- gaseous GeFCl⁻, doublet, anion of: chlorofluorogermylene: ωB97X-D3(BJ) Hirshfeld charge of the germanium atom -0.22 e, Hirshfeld charge of the fluorine atom -0.36 e, Hirshfeld charge of the chlorine atom -0.42 e, unpaired spin population on germanium from Hirshfeld analysis 0.88, unpaired spin population on fluorine from Hirshfeld analysis 0.05, unpaired spin population on chlorine from Hirshfeld analysis 0.07
- gaseous GeEtCl3⁺, doublet, cation of: trichloro(ethyl)germane: ωB97X-D3(BJ) Hirshfeld charge of the germanium atom 0.51 e, sum of Hirshfeld atomic charges over the CH2CH3 ligand 0.40 e, Hirshfeld atomic charge of each Cl 0.03 e, unpaired spin population on germanium from Hirshfeld analysis 0.16, ethyl ligand spin population from Hirshfeld analysis 0.61, per-atom Cl Hirshfeld spin population 0.07
- gaseous GeI3⁺, singlet, cation of: triiodogermyl radical: ωB97X-D3(BJ) Hirshfeld charge of the germanium atom 0.38 e, Hirshfeld atomic charge of each I 0.21 e
- gaseous GeH3(NH2), name: aminogermane: ωB97X-D3(BJ) Hirshfeld charge of the germanium atom 0.33 e, least positive Hirshfeld partial charge on a single terminal hydrogen at the germanium center -0.07 e, highest Hirshfeld (stockholder) charge on a single-atom hydrogen ligand of the germanium center -0.06 e, sum of Hirshfeld atomic charges in the amido ligand -0.13 e
- gaseous GeHMeCl, name: chlorohydrido(methyl)germanium: ωB97X-D3(BJ) Hirshfeld charge of the germanium atom 0.29 e, Hirshfeld partial charge on the terminal hydrogen bound to the central germanium -0.05 e, Hirshfeld fragment charge of the CH3 ligand -0.05 e, Hirshfeld charge of the chlorine atom -0.19 e, unpaired spin population on germanium from Hirshfeld analysis 0.72, Hirshfeld spin population of the monatomic H ligand on the central Ge 0.07
- gaseous GeH(NH2)⁻, doublet, anion of: amidohydridogermanium: ωB97X-D3(BJ) Hirshfeld charge of the germanium atom -0.50 e, Hirshfeld partial charge on the terminal hydrogen bound to the central germanium -0.18 e, sum of Hirshfeld atomic charges in the amido ligand -0.32 e, unpaired spin population on germanium from Hirshfeld analysis 0.86, Hirshfeld spin population of the monatomic H ligand on the central Ge 0.03, sum of Hirshfeld atomic spin populations over the amido ligand 0.10
- gaseous Ge(OH)3⁺, singlet, cation of: trihydroxogermanium: ωB97X-D3(BJ) Hirshfeld charge of the germanium atom 0.95 e, sum of the O and H Hirshfeld charges in each hydroxo ligand 0.02 e
- gaseous GeCl3(StBu), name: (tert-butanethiolato)trichlorogermane: ωB97X-D3(BJ) Hirshfeld charge of the germanium atom 0.38 e, Hirshfeld atomic charge of each Cl -0.13 e, Hirshfeld charge on the tert-butanethiolato ligand 0.00 e
- gaseous GeH2(NH2)2⁺, doublet, cation of: diaminogermane: ωB97X-D3(BJ) Hirshfeld charge of the germanium atom 0.58 e, Hirshfeld partial charge of each terminal H ligand at the Ge center 0.01 e, q_Hirshfeld per amido ligand 0.20 e, unpaired spin population on germanium from Hirshfeld analysis 0.01, spin population (Hirshfeld) of each terminal hydrogen attached to the central germanium 0, spin population per NH2 ligand (Hirshfeld) 0.50
- gaseous GeH2F2⁻, doublet, anion of: difluorogermane: ωB97X-D3(BJ) Hirshfeld charge of the germanium atom 0.06 e, Hirshfeld atomic charge of each H -0.12 e, Hirshfeld atomic charge of each F -0.41 e, unpaired spin population on germanium from Hirshfeld analysis 0.69, per-atom H Hirshfeld spin population 0.04, per-atom F Hirshfeld spin population 0.11
- gaseous Ge(NMe2)⁺, singlet, cation of: (dimethylamido)germanium: ωB97X-D3(BJ) Hirshfeld charge of the germanium atom 0.77 e, NMe₂ fragment Hirshfeld charge 0.23 e
- gaseous GeHI, name: iodogermylene: ωB97X-D3(BJ) Hirshfeld charge of the germanium atom 0.24 e, Hirshfeld charge of the hydrogen atom -0.10 e, Hirshfeld charge of the iodine atom -0.14 e
- gaseous GeCl3(OSiH3)⁺, doublet, cation of: trichloro(siloxy)germane: ωB97X-D3(BJ) (remark: the ion is at best metastable) Hirshfeld charge of the germanium atom 0.56 e, lowest Cl Hirshfeld atomic charge 0.01 e, Hirshfeld charge of the most positive chlorine atom 0.13 e, Hirshfeld charge on the siloxo ligand 0.29 e, unpaired spin population on germanium from Hirshfeld analysis 0.02, least positive Hirshfeld spin population of any chlorine atom 0.00
- gaseous GeCl4(NH3)⁺, doublet, in loosely held pieces, cation of: amminetetrachlorogermanium: ωB97X-D3(BJ) (remark: DFT may falsely share the charge between the ion's pieces) Hirshfeld charge of the germanium atom 0.46 e, lowest Cl Hirshfeld atomic charge -0.05 e, Hirshfeld charge of the most positive chlorine atom 0.04 e, unpaired spin population on germanium from Hirshfeld analysis 0.01, least positive Hirshfeld spin population of any chlorine atom 0.00, highest Hirshfeld-partitioned spin population at a single Cl center 0.32
- gaseous GeCl4(py)⁻, doublet, in loosely held pieces, anion of: tetrachloro(pyridine)germanium: ωB97X-D3(BJ) Hirshfeld charge of the germanium atom 0.25 e, lowest Cl Hirshfeld atomic charge -0.33 e, Hirshfeld charge of the most positive chlorine atom -0.24 e, unpaired spin population on germanium from Hirshfeld analysis 0.40, least positive Hirshfeld spin population of any chlorine atom 0.07, highest Hirshfeld-partitioned spin population at a single Cl center 0.23
- gaseous GeCl2(py)⁻, doublet, anion of: dichloro(pyridine)germanium: ωB97X-D3(BJ) Hirshfeld charge of the germanium atom 0.12 e, Hirshfeld atomic charge of each Cl -0.33 e, Hirshfeld charge on the pyridine ligand -0.46 e, unpaired spin population on germanium from Hirshfeld analysis 0.02, per-atom Cl Hirshfeld spin population 0.01, Hirshfeld spin population on the pyridine ligand 0.96
- gaseous GeH2Ph, name: dihydrido(phenyl)germanium: ωB97X-D3(BJ) Hirshfeld charge of the germanium atom 0.20 e, Hirshfeld partial charge of each terminal H ligand at the Ge center -0.06 e, Hirshfeld charge on the phenyl ligand -0.08 e, unpaired spin population on germanium from Hirshfeld analysis 0.77, spin population (Hirshfeld) of each terminal hydrogen attached to the central germanium 0.05, Hirshfeld spin population on the phenyl ligand 0.13
- gaseous Ge(SiCl3)Cl3, name: trichloro(trichlorosilyl)germane: ωB97X-D3(BJ) Hirshfeld charge of the germanium atom 0.31 e, Hirshfeld charge on the trichlorosilyl ligand 0.06 e, Hirshfeld partial charge of each terminal Cl ligand at the Ge center -0.12 e
- gaseous GeH2Me2, name: dimethylgermane: ωB97X-D3(BJ) Hirshfeld charge of the germanium atom 0.32 e, Hirshfeld partial charge of each terminal H ligand at the Ge center -0.07 e, charge per CH3 ligand (Hirshfeld) -0.09 e
- gaseous Ge(allyl)Cl3⁻, doublet, anion of: (allyl)trichlorogermane: ωB97X-D3(BJ) Hirshfeld charge of the germanium atom 0.24 e, Hirshfeld charge on the C3H5 (allyl) ligand -0.24 e, lowest Cl Hirshfeld atomic charge -0.37 e, Hirshfeld charge of the most positive chlorine atom -0.28 e, unpaired spin population on germanium from Hirshfeld analysis 0.47, Hirshfeld spin population on the allyl ligand 0.07
- gaseous Ge(allyl)2⁻, doublet, rearranged, anion of: bis(allyl)germanium: ωB97X-D3(BJ) Hirshfeld charge of the germanium atom -0.25 e, unpaired spin population on germanium from Hirshfeld analysis 0.79